a-HfO2 with an OH site density of 6.7 sites/nm², reaction C4H9S* + H2 → BuSH + H* at a full inhibitor layer of butanethiol (bound by BuSH + OH* → C4H9S* + H2O; 3.3 per nm²), slab cell with a surface area of 1.19 nm²
functional: r2SCAN+rVV10
remark: one patch of a glass that a learned potential made
length of the new H-Hf bond in the product: 1.91 Å